Calculated properties

rhombohedral Hg₅Cd₂S₇ (R3m) was studied in Stillinger-Weber (force field), where its frequency of the lowest Γ-point optical mode (negative values denote imaginary frequencies) equals 26.35 cm-1.
NiAg (R-3m) was studied in LDA, where its net spin moment equals 0.07 μB/atom.
Within PBE+D3(BJ), trigonal LiSbO₂ (P3m1) (pressure: 1 GPa) is found to have a harmonic average of the effective mass of holes over crystal directions of 0.346 mₑ.
Within PBE, monoclinic ordered PbSnS₁.₅Se₀.₅ (Pm) (+4.5% [010]/[100] shear strain) is found to have an elastic strain energy of 3.565 meV atom⁻¹ and a stress in shear of 0.958 GPa.